| Crystal | Space group | Theory | Remark | Computed band gap [eV] |
|---|---|---|---|---|
| NaAgI₆ (sodium silver iodide) | P1̄, #2 | LC-ωPBE | doubtful: it relaxed to a cell whose proportions differ from the given one's by over 8% | 5.42 |